Simulation summary

HSE06 gives ZrSi (space group Fm-3m) a DOS near E_F (about ±0.2 eV) of 0.179 states/eV per atom and a mean Fermi speed of 5.374 10⁵ m/s.
r2SCAN gives NbAu₃ (space group P4/nmm) a DOS near E_F (about ±0.2 eV) of 0.660 states/eV per atom.
rMS-RPBEl gives VMoPd (space group P4/nmm) a DOS near E_F (about ±0.2 eV) of 0.844 states/eV per atom.
HISS gives WC-type ZrSe (space group P-6m2) a DOS near E_F (about ±0.2 eV) of 0.059 states/eV per atom.
PBEsol predicts that Ir₅GaAl₄ (space group P4/mmm) has a DOS near E_F (about ±0.2 eV) of 0.354 states/eV per atom, a G_VRH of 95.14 GPa, a Hill Young's modulus E_H of 252.8 GPa, an elastic tensor component C11 of 329.3 GPa, an elastic tensor component C12 of 211.0 GPa and an elastic tensor component C13 of 195.1 GPa.
HSE06 predicts that Mg₃Zr₄Al (space group P4/mmm) has a DOS near E_F (about ±0.2 eV) of 0.514 states/eV per atom.
r2SCAN gives Pb₄CGe₃ (space group P4̄m2) (ε_biax = +3% in the (001) plane) a DOS near E_F (about ±0.2 eV) of 0.243 states/eV per atom, an E_strain of 9.882 meV/atom and a mean in-plane stress σ_∥ (positive = tensile) of 1.809 GPa.
rMGGAC gives Ir₄NiSi₂ (space group R3̄m) (ε_biax = +4.5% in the (0001) plane) a DOS near E_F (about ±0.2 eV) of 0.596 states/eV per atom.
HSE06 gives Ta2WVC2 (space group Pm) a DOS near E_F (about ±0.2 eV) of 0.338 states/eV per atom.
LDA predicts that Pd4AuCuSn2 (space group Amm2) has a DOS near E_F (about ±0.2 eV) of 0.422 states/eV per atom.
r²SCAN-L gives LaRh₂B₂C (space group I4/mmm) (lattice fixed to that of LaRh₂B₂N) a DOS near E_F (about ±0.2 eV) of 0.360 states/eV per atom.
r²SCAN+D3(BJ) gives ScZrAuZn (space group P4mm) a DOS near E_F (about ±0.2 eV) of 0.893 states/eV per atom and a mean Fermi speed of 2.614 10⁵ m/s.
PBEsol gives LaScPt₂Zn (space group I4̄m2) a DOS near E_F (about ±0.2 eV) of 0.704 states/eV per atom, a G_VRH of 20.01 GPa, a Hill Young's modulus E_H of 56.66 GPa, an elastic tensor component C11 of 131.1 GPa, an elastic tensor component C12 of 101.0 GPa and an elastic tensor component C13 of 94.47 GPa.
LDA predicts that SnHgSeTe (space group P6̄m2) has a DOS near E_F (about ±0.2 eV) of 0.190 states/eV per atom.
WC predicts that VMoGe₄ (space group C2/m) has a DOS near E_F (about ±0.2 eV) of 0.407 states/eV per atom.
MS-PBEl predicts that NbIrCo (space group P6₃/mmc) (under uniaxial strain of +3.6% in the [112̄0] direction, other dimensions fixed) has a DOS near E_F (about ±0.2 eV) of 0.777 states/eV per atom, an E_strain of 24.29 meV/atom and a uniaxial stress (tension positive) of 15.40 GPa.
PBEsol predicts that Sr₃Ga₂SnSi (space group Imm2) ([001]–[100] shear strain: +0.75%) has a DOS near E_F (about ±0.2 eV) of 0.310 states/eV per atom, an E_strain of 0.137 meV/atom and a shearing stress of 0.211 GPa.
rev-vdW-DF2 gives Ba₂InSn₃ (space group Cm) a DOS near E_F (about ±0.2 eV) of 0.538 states/eV per atom.
WC gives Ba5Mg (space group P-62m) a DOS near E_F (about ±0.2 eV) of 1.337 states/eV per atom.
r2SCAN gives AuNiO2 (space group P63/mmc) (on the lattice of AuRhO2) a DOS near E_F (about ±0.2 eV) of 0.475 states/eV per atom, a spin polarization P close to the Fermi level of 71.12 % and a maximum spin magnetic moment on a single atom of 1.241 μB.
HSE06+D3(BJ) predicts that Ca₄AgAs (space group P2/m) has a DOS near E_F (about ±0.2 eV) of 0.329 states/eV per atom, a G_VRH of 9.92 GPa, a Hill Young's modulus E_H of 26.30 GPa and a polycrystalline Poisson's ratio ν (Hill average) of 0.326.
r2SCAN predicts that Ti₂Ni₃ (space group C2/m) has a DOS near E_F (about ±0.2 eV) of 0.859 states/eV per atom, a Drude plasma energy ħω_p averaged over directions of 3.056 eV and a direction-averaged resistivity scaling figure of merit (ρ_0λ) of 13.07 10⁻¹⁶ Ω m².
HSE06 gives Ti₆PtSn₂ (space group P6̄2m) a DOS near E_F (about ±0.2 eV) of 0.609 states/eV per atom.
r2SCAN gives Ga3AlP2Sb2 (space group P3m1) (-1% uniaxial strain along [11-20]) a DOS near E_F (about ±0.2 eV) of 0.021 states/eV per atom, an E_strain of 0.793 meV/atom and a uniaxial stress (tension positive) of -1.060 GPa.